First-principles data

HSE06 on r2SCAN geometries gives N-site-doped AlN (P63mc, [Bi]/([Bi]+[N]) = 2.78%, N_Bi = 1.3×10²¹ cm⁻³) (periodic neutral impurities, r2SCAN lattice of the undoped host, spin-orbit coupling neglected) (remark: not checked against measurements) a calculated band center of the lowest impurity band in the band gap, measured from the valence band maximum of 1.97 eV, a calculated impurity band bottom of the lowest in-gap band, above the VBM of 1.83 eV, a calculated E_top − E_VBM of the lowest in-gap impurity band of 2.50 eV, an occupation of the lowest impurity band in the band gap of 100 %, a Bi site-projected fraction of the lowest impurity band in the gap of 46 % and a weight on Bi neighbor sites of the lowest-lying impurity band in the gap of 14 %.